{"compound": "amorphous In-Zn oxide (In:Zn = 1:3)", "system": "O atom (bonded to 1 In and 3 Zn; 3.44 Å from the defect) at an O vacancy holding one H (charge +1; as H on metal; the missing O was bonded to 1 In and 3 Zn; nearest metals Zn at 1.9 Å, Zn at 2.0 Å, In at 2.3 Å, Zn at 2.4 Å and Zn at 3.1 Å)", "method": "LAK on r2SCAN geometries", "remark": "such values missed their lab check; a learned potential made the glass", "C_Q(¹⁷O) [MHz]": 1.37}
{"compound": "a single Cu adatom on two layers of pseudomorphic Cu on Rh(111)", "method": "transition-state theory on RPBE with PBEsol's prefactor", "remark": "not checked against measurements; the program warned about an electronic state; the added element's arrangement is assumed; only a scale, as the barrier is under 3 kT", "hopping rate per path in the easiest direction at 25 °C [s⁻¹]": 2.2e+11, "hopping rate per path in the easiest direction at 100 °C [s⁻¹]": 3.5e+11, "hopping rate per path in the easiest direction at 250 °C [s⁻¹]": 5.9e+11, "hopping rate per path in the easiest direction at 400 °C [s⁻¹]": 7.9e+11}